Calculated properties

crystal; system; theory; remark; log10 of the gas-surface reaction rate in s⁻¹ per free site at a reactant gas pressure of 1 Torr and 400 °C; log10 of the gas-surface reaction rate in s⁻¹ per free site at a reactant gas pressure of 1 Torr and 600 °C; log10 of the gas-surface reaction rate in s⁻¹ per free site at a reactant gas pressure of 1 Torr and 800 °C; log10 of the gas-surface reaction rate in s⁻¹ per free site at a reactant gas pressure of 1 Torr and 1000 °C; log10 k_ads→TS (k in s⁻¹) at 400 °C; log10 k_ads→TS (k in s⁻¹) at 600 °C
Cl-covered Si(001)-2×1 with rebonded SB steps; reaction GeH2(g) + Cl* → GeH2Cl* (insertion in a surface bond) at a surface Si atom that is rebonded to a step, 4.73 nm² cell; transition-state theory on HSE06-D3(BJ)//r²SCAN+rVV10 with a ωB97M-V cluster correction; not checked against measurements; -1.0; -0.3; 0.2; 0.6; 3.1; 5.5